r²SCAN run on monoclinic ordered Hf₀.₅Zr₀.₅O₂ (space group Pc), C_O-F_O associate, polar orthorhombic phase, Hf and Zr in alternate (001) planes, charge -3, on the O site with 2 Hf at 2.12 to 2.24 Å and 2 Zr at 2.15 to 2.26 Å and the O site with 2 Hf at 2.04 to 2.13 Å and 1 Zr at 2.17 Å, atom: Hf with 5 O at 2.08 to 2.28 Å, 1 C at 2.11 Å and 1 F at 2.43 Å, 2.1 Å from the defect finished: Bader charge of Hf (ground state) = 2.49 e, change in the Bader charge of Hf (from the perfect crystal) = -0.17 e
transition-state theory on optB88-vdW//r2SCAN+rVV10 (no better than guessing on published processes) run on bare Ru(0001) versus amorphous SiO2 with 4.1 OH per nm², initial uptake of (benzene)(1,3-cyclohexadiene)ruthenium after the inhibitor acetic acid (100 Pa; a layer with a one-molecule gap in each cell wherever it stays), precursor at 10 Pa (remark: r2SCAN+rVV10 missed its lab check on sticking probabilities; first steps on ideal surfaces, not a film's selectivity; one patch of a glass that a learned potential made; the limits are for a further step that takes 1 s or no time; the slab has a lower form; this approach missed its lab check on selectivity; uptake on Ru(0001) is rough; uptake on SiO2 is rough) finished: lower limit of log10 of the uptake rate on Ru(0001) over that on SiO2 (150 °C) = -15.0, upper limit of log10 of the uptake rate on Ru(0001) over that on SiO2 (150 °C) = -7.6
transition-state theory on r2SCAN+rVV10 run on amorphous SiO₂ surface bearing 4.1 OH groups per nm², reaction O-H* + MoCl5 → O-MoCl4* + HCl at a full inhibitor layer of butyl(dimethylamino)dimethylsilane (bound by SiMe2(nBu)(NMe2) + H* → SiC6H15* + C2H7N; 2.1 per nm²), less one molecule per cell,, 1.45 nm² supercell, gas pressure 10 Pa (remark: not checked against measurements; one patch of a glass that a learned potential made; the slab has a lower form; with estimated vibrations) finished: log10 of the rate constant of desorption of the gaseous product in s⁻¹ (400 °C) = 12.5, log10 of the reaction probability per collision (400 °C) = -4.9
rev-vdW-DF2 run on conversion of adsorbed CH₃C(O)O and adsorbed oxygen into adsorbed CH₂C(O)O and adsorbed OH on Cu(111) (remark: not checked against measurements) finished: reaction energy (each species adsorbed separately) = 0.61 eV
r2SCAN+rVV10 run on wurtzite-type GaN with zinc substituted on 4.17% and tin on 4.17% of the cation sites, zero external stress, random alloy modelled by one Ga₄₄Zn₂Sn₂N₄₈ SQS finished: mean Bader charge of Ga = 1.67 e, mean Bader charge of Zn = 1.11 e, mean Bader charge of Sn = 2.05 e, mean Bader charge of N = -1.66 e
r²SCAN run on amorphous InGaZnO₄ (a-InGaZnO₄), O atom (bonded to 1 Ga and 2 Zn; 2.72 Å from the defect) at an O vacancy (charge 0; the missing O was bonded to 1 In, 1 Ga and 2 Zn; nearest metals Ga at 1.7 Å, Zn at 1.8 Å, Zn at 2.3 Å, In at 2.4 Å and Zn at 3.2 Å) (remark: not checked against measurements; a learned potential made the glass; with the core hole its sign may differ) finished: initial-state O 1s binding-energy shift (relative to its element's mean in the defect-free film) = -0.88 eV, initial-state O 1s binding-energy shift (relative to the same atom without the defect) = -0.16 eV
PBEsol ΔSCF on HSE06 geometries run on a-HfO₂ on a-In₃GaZn₂O₈, O atom (bonded to 2 Zn at 1.95 to 2.04 Å and 2 In at 2.11 to 2.18 Å; 3.5 Å into the amorphous In3GaZn2O8 from the interface) in a stack (remark: atoms' shifts narrowly missed their lab check; one small model of the interface) finished: core-level O 1s binding-energy shift (relative to the mean line inside the amorphous In3GaZn2O8) = 0.10 eV, initial-state part of the O 1s shift (relative to the mean line inside the amorphous In3GaZn2O8) = 0.27 eV, final-state (screening) part of the O 1s shift (relative to the mean line inside the amorphous In3GaZn2O8) = -0.17 eV
r2SCAN+rVV10 run on clean Mo(110) surface, surface Mo atom (bonded to 10 Mo, and to 2 C of the adsorbate; 0.2 Å above the adsorbate-free surface's top heavy atom) beside intact adsorbed benzotriazole, 0.89 nm⁻² coverage finished: shortest bond length Mo-Mo = 2.69 Å, longest bond length Mo-Mo = 3.24 Å, shortest bond length Mo-C (to the adsorbate) = 2.25 Å, longest bond length Mo-C (to the adsorbate) = 2.58 Å
r²SCAN run on cubic AlRu (space group Pm3̄m), Ta_Ru defect finished: Bader charge of Ta = 0.79 e, magnetic moment of Ta = 0.0 μB, relaxation volume = 7.1 Å³, shortest Ta-Al distance = 2.77 Å, shortest Ta-Ru distance = 2.82 Å
scalar-relativistic ωB97M-V run on isolated system of one neutral molybdenum atom and one neutral technetium atom, collision: head-on, energy: CM frame, electronic state: lowest found (remark: not checked against measurements) finished: distance of closest approach (at 1 eV) = 1.649 Å, distance of closest approach (at 3 eV) = 1.590 Å, distance of closest approach (at 10 eV) = 1.475 Å, distance of closest approach (at 30 eV) = 1.318 Å, distance of closest approach (at 100 eV) = 1.106 Å, distance of closest approach (at 300 eV) = 0.902 Å
PBEsol + non-self-consistent spin-orbit coupling on rescaled r2SCAN geometries run on hexagonal Ru (space group P6₃/mmc), free-standing 0.43 nm thick (0001) film, conduction along [112̄0] at 300 K, 2 atomic planes thick (remark: not checked against measurements) finished: ballistic conductance per width (Fermi level shifted by -0.2 eV) = 9.72 G₀/nm, ballistic conductance per width (Fermi level shifted by -0.1 eV) = 9.40 G₀/nm, ballistic conductance per width (Fermi level shifted by +0.1 eV) = 9.24 G₀/nm, ballistic conductance per width (Fermi level shifted by +0.2 eV) = 11.9 G₀/nm
CCSD(T)//ωB97X-D3(BJ) run on gas-phase dissociative electron attachment e⁻ + GeMe(OH) → GeMe + OH⁻ (remark: not checked against measurements) finished: thermochemical threshold energy at 0 K = 2.66 eV